Computed values

| Crystal | Space group | System | Method | Electronic DOS in a window of about ±0.2 eV centered on the Fermi energy [states/eV per atom] |
|---|---|---|---|---|
| AuAsTe | C2/m | (1 0 0) facet, t$_{film}$ = 11.8 Å | r2SCAN | 0.429 |
| MgLaY | - | (100) slab, around 8 Å in thickness | MS1 | 1.238 |